triclinic SnULi2Cl8 (P-1) by r²SCAN+U -> closest Li–Cl contact distance 2.34 Å, closest U–Cl contact distance 2.60 Å, closest Sn–Cl contact distance 2.77 Å
orthorhombic AuPd5Nb6 (Immm) by DFT (r2SCAN) -> NN Nb–Nb separation 2.78 Å, NN Pd–Pd separation 2.79 Å, closest Pd–Au contact distance 2.80 Å
monoclinic AgKRb2F5 (C2/m) by DFT (r2SCAN) -> closest Ag–F contact distance 2.05 Å, closest K–F contact distance 2.72 Å, closest Rb–F contact distance 2.74 Å
RbAg2TeBr8 (P-1) by r²SCAN+rVV10 -> closest Ag–Br contact distance 2.62 Å, closest Te–Br contact distance 2.70 Å, closest Rb–Br contact distance 3.38 Å
CoPdSn4 (R-3m) by DFT (r2SCAN) -> closest Co–Sn contact distance 2.63 Å, closest Pd–Sn contact distance 2.77 Å
hexagonal Ta4C2PS (P-6m2) by DFT (r2SCAN) -> closest Ta–C contact distance 2.18 Å, closest Ta–P contact distance 2.57 Å, closest Ta–S contact distance 2.62 Å
triclinic C7H7KO6S (P-1) by r²SCAN+rVV10 -> closest H–O contact distance 0.97 Å, closest H–C contact distance 1.08 Å, closest C–O contact distance 1.22 Å, NN C–C separation 1.39 Å, closest O–S contact distance 1.46 Å, closest K–O contact distance 2.66 Å
PaH2Te (Pmmn) by DFT (r2SCAN) -> closest Pa–H contact distance 2.22 Å, closest H–Te contact distance 2.80 Å
tetragonal Ga4InIr3Ca2 (P-4m2) by DFT (r2SCAN) -> closest Ir–Ga contact distance 2.46 Å, closest In–Ga contact distance 2.65 Å, closest Ca–Ir contact distance 3.15 Å
MnTiSe4 (C2/m) by r²SCAN+rVV10 -> closest Mn–Se contact distance 2.49 Å, closest Ti–Se contact distance 2.54 Å
triclinic Rb2Se3O7 (P-1) by DFT (r2SCAN) -> closest Se–O contact distance 1.63 Å, closest Rb–O contact distance 2.81 Å
NbCo2Ir (Cmcm) by DFT (r2SCAN) -> closest Co–Ir contact distance 2.54 Å, closest Nb–Co contact distance 2.63 Å
Sc2MgMnC (P4/mmm) by DFT (r2SCAN) -> closest Mn–C contact distance 2.00 Å, closest Sc–C contact distance 2.31 Å, closest Sc–Mg contact distance 3.05 Å
monoclinic AgLaSrTe3 (C2/m) by r²SCAN+rVV10 -> closest Ag–Te contact distance 2.85 Å, closest La–Te contact distance 3.19 Å, closest Sr–Te contact distance 3.32 Å
monoclinic Cu7Pt5 (P2) by DFT (r2SCAN) -> closest Pt–Cu contact distance 2.57 Å, NN Cu–Cu separation 2.63 Å
AgAsOSe (P21) by DFT (r2SCAN) -> closest As–O contact distance 1.79 Å, closest As–Se contact distance 2.44 Å, closest Ag–Se contact distance 2.57 Å
orthorhombic ZnAuPdMg (Pmmm) by DFT (r2SCAN) -> closest Au–Zn contact distance 2.74 Å, closest Mg–Pd contact distance 2.74 Å
pretulite (ScPO4) by DFT (r2SCAN) -> closest P–O contact distance 1.54 Å, closest Sc–O contact distance 2.16 Å
tetragonal Pu3RbCs4O12 (I4/mmm) by r²SCAN+U -> closest Pu–O contact distance 1.81 Å, closest Rb–O contact distance 2.67 Å, closest Cs–O contact distance 3.19 Å
cubic Ga4In3Sr11 (Fm-3m) by DFT (r2SCAN) -> NN Ga–Ga separation 2.72 Å, closest Sr–Ga contact distance 3.35 Å, closest Sr–In contact distance 3.52 Å, NN Sr–Sr separation 3.97 Å
triclinic C13H18BrNO2 (P-1) by r²SCAN+rVV10 -> closest H–N contact distance 1.03 Å, closest C–H contact distance 1.08 Å, closest C–O contact distance 1.26 Å, NN C–C separation 1.34 Å, closest C–Br contact distance 1.90 Å
ZrTeSe (P3m1) by r²SCAN+rVV10 -> closest Zr–Se contact distance 2.69 Å, closest Zr–Te contact distance 2.91 Å
triclinic C8H9N5O2S (P-1) by r²SCAN+rVV10 -> closest H–N contact distance 1.01 Å, closest C–H contact distance 1.08 Å, NN N–N separation 1.12 Å, closest C–N contact distance 1.32 Å, NN C–C separation 1.38 Å, closest O–S contact distance 1.44 Å
orthorhombic GaIrFe14 (Cmmm) by DFT (r2SCAN) -> NN Fe–Fe separation 2.45 Å, closest Fe–Ga contact distance 2.51 Å, closest Fe–Ir contact distance 2.51 Å